Calculated properties

(0 1 0)-oriented Y2IrNi surface [P21/m], 4.1 Å thick film
functional: vdW-DF
remark: doubtful
density of states N(E) averaged over approximately EF ± 0.2 eV: 0.822 states/eV per atom

MnCo4Ni8 [C2/m], (100) surface, 11.7 Å film
functional: PBEsol
density of states N(E) averaged over approximately EF ± 0.2 eV: 1.293 states/eV per atom
spin polarisation near the Fermi level: -59.80 %
maximum local spin moment: 3.012 μ_B